* KHTe in P1, Se substituting for Te (3-fold site), 16.7% Se: HSE calculated largest gap near EF 1.047 eV, calculated energy of the lowest unoccupied state relative to the highest occupied state 1.047 eV
* Rh7Sn in Fm-3m, cubic, Ge at the Sn position (Ge_Sn), 1 in every 4 substituted: r²SCAN substitution energy -0.10 eV
* BiSb2GaTe6 in P1, triclinic, neutral Te on the Sb site (Te_Sb) (site 2 of 2), vs. pure elements, 30 atoms/cell: LDA (remark: doubtful: it includes the strain energy of another functional's geometry) energy of formation 0.62 eV
* HfTi3C2N2 in R-3m, rhombohedral, neutral interstitial O (O_i), vs. pure elements, 32 atoms/cell: GGA-PBEsol energy of formation 1.96 eV
* Ag3BrI2 in Imm2, orthorhombic, (010) face, 13.5 Å thin film: GGA-PBEsol specific surface energy 0.09 J/m2
* ScSbS3 in P21/m, sheet, 2 layers: EV93 ionisation energy 5.29 eV
* Pt2Cu, film with its surfaces parallel to the (001) planes, ca. 11 Å thick: r2SCAN+SOC work function Φ 5.71 eV
* La2PdGe2 in C2/m, monoclinic, Pt at the Pd position (Pt_Pd), 1 in every 6 substituted: r²SCAN DOS near EF (about ±0.4 eV) 0.536 states/eV per atom
* ScSe2 in C2/m, (001) surface, 20.9 Å film: HSE specific surface energy 0.32 J/m2
* Cu8In in I4/mmm, (100) surface, 7.8 Å film: HISS work function Φ 4.43 eV
* full-Heusler TiMn2Ge in Fm-3m: SevenNet-l3i5 (machine-learned potential) formation energy -0.39 eV atom⁻¹
* Zr5RuFe4 in P4/mmm, tetragonal, (110) face, 4.5 Å thin film: HSE calculated bandgap 0.00 eV